DFT results

| Compound | Symmetry | System | Method | Remark | Result |
|---|---|---|---|---|---|
| IrSi2 | Cmce | - | DFT (r2SCAN) | - | electric field gradient (EFG) Vzz at iridium nuclei -4.60 ×10²¹ V/m²; EFG asymmetry parameter η at the Ir site 0.31; modulus of the iridium nuclear quadrupole coupling e²Qq/h 90.8 MHz; frequency of the uppermost Ir NQR line 46.1 MHz |
| cubic LaSn₃ (100) on top of cubic Cu₃NbS₄ (100) | - | - | r2SCAN+rVV10 | this method failed a lab check: work of separation | work of interfacial separation 0.79 J m⁻² |
| Ba3Sr4O7 | Immm | Cl on O's site, site 4j at 0.5 0 0.36 | r2SCAN with HSE06 band edges | further charges may be stable | charge-state transition level (+1/0) referenced to the VBM 3.85 eV |
| monoclinic PtSrZn₁₁ | No. 12 | - | DFT (r2SCAN) | - | electric field gradient (EFG) Vzz at platinum nuclei -2.02 ×10²¹ V/m²; EFG asymmetry parameter η at the Pt site 0.92 |
| orthorhombic AgAlTi | No. 74 | - | r2SCAN + spin-orbit coupling | - | orbital moment μL of Ti for spins parallel to the a axis -0.016 μB; orbital moment μL of Ti for b-axis magnetisation -0.017 μB |
| TiSn3O8 | Immm | Sb on Sn's site, site 2b at 0 0.5 0.5 | r2SCAN with HSE06 band edges | - | unpaired-spin count for q = -1 0.00 |
| tetragonal CoHfRh₂ | No. 123 | - | r2SCAN + spin-orbit coupling | - | μ_orb of Hf (spins ∥ c) -0.011 μB; μ_orb of Rh (spins ∥ c) 0.019 μB; orbital moment μL of Hf for spins parallel to the a axis -0.009 μB; orbital moment μL of Rh for spins parallel to the a axis 0.025 μB |
| rhombohedral GdLiTe₂ | No. 166 | - | r2SCAN + spin-orbit coupling | - | magnetocrystalline anisotropy energy per unit volume 0.081 MJ/m³; magneto-crystalline anisotropy energy E_MCA 0.059 meV per magnetic atom |
| V4AuGaN2 | P-6m2 | - | r2SCAN + spin-orbit coupling | - | magnetocrystalline anisotropy energy per unit volume -0.31 MJ/m³; magneto-crystalline anisotropy energy E_MCA -0.047 meV per magnetic atom |
| V3FeRu2 | P4/mmm | - | r2SCAN + spin-orbit coupling | - | magnetocrystalline anisotropy energy per unit volume -0.16 MJ/m³; magneto-crystalline anisotropy energy E_MCA -0.040 meV per magnetic atom |
| rhombohedral Cr₃Mn₃S₈ | No. 166 | - | r2SCAN + spin-orbit coupling | - | magnetocrystalline anisotropy energy per unit volume 0.015 MJ/m³; magneto-crystalline anisotropy energy E_MCA 0.0040 meV per magnetic atom; anisotropy field 0.064 T; hardness parameter κ 0.23; theoretical maximum energy product 26 kJ/m³ |
| tetragonal Ir₃Ti₄V | No. 139 | - | DFT (r2SCAN) | - | universal anisotropy factor AU 0.06 |
| Ag15AuIn4 | P4/mmm | 197Au Mössbauer spectrum | DFT (r2SCAN) | - | gold quadrupole splitting Δ 0.22 mm/s; electric field gradient (EFG) Vzz at gold nuclei 2.10 ×10²¹ V/m²; EFG asymmetry parameter η at the Au site 0.00 |
| celestine (strontium sulfate) | - | Ba_Sr, in the growth that favours it most | r2SCAN with HSE06 band edges | - | defect formation energy at the valence band maximum (q = 0) 0.13 eV; defect formation energy at the valence band maximum (q = -2) 12.76 eV |
| rhombohedral Mg₄Se₃Te | No. 160 | - | r2SCAN + spin-orbit coupling | - | undoped electrical conductivity over relaxation time at 900 K 1.8e-05 ×10¹⁸ per Ω m s |
| skutterudite iridium triphosphide | - | at 600 K | DFT (r2SCAN) | - | κ_lat (grain size 100 nm) 8.4 W/(m K); isochoric heat capacity per unit volume 2.41 MJ/(m³ K); heat-capacity-weighted relative anharmonic linewidth (% of phonon frequency) 0.67; cubic-to-harmonic force ratio in percent at classical thermal displacements 14 |